Computed values

Ta3NbCo8Ga4 (Pm-3m, #221) by WC (remark: doubtful: it includes the strain energy of another functional's geometry) => TaCo2Ga–NbCo2Ga mixing energy (Fm-3m endmembers as reference) -0.382 meV per atom
TaNbCo4Ga2 (P4/mmm, #123) by BEEF-vdW (remark: doubtful: it includes the strain energy of another functional's geometry) => TaCo2Ga–NbCo2Ga mixing energy (Fm-3m endmembers as reference) -0.637 meV per atom